{"formula": "TiNbSb", "sg": "#139", "case": "recoil-free γ-ray resonance absorption by antimony-121", "xc": "r2SCAN", "chemical isomer shift of antimony with respect to InSb [mm/s]": 2.26, "Sb quadrupole interaction eQV_zz [mm/s]": 1.12, "main component V_zz of the EFG tensor at Sb [×10²¹ V/m²]": -2.56, "η_Q(Sb)": 0.13}
{"formula": "Ca2CoSbO6", "sg": "#11", "case": "recoil-free γ-ray resonance absorption by antimony-121", "xc": "r2SCAN", "chemical isomer shift of antimony with respect to InSb [mm/s]": 8.13, "Sb quadrupole interaction eQV_zz [mm/s]": -4.82, "main component V_zz of the EFG tensor at Sb [×10²¹ V/m²]": 11.0, "η_Q(Sb)": 0.21}